formula	symmetry	theory	reaction exothermicity with solid iron [eV/atom]	first-step mass gain due to Fe uptake [%]
U₂FeP₂	P6₃/mmc, #194	DFT-r2SCAN	0.00	0.0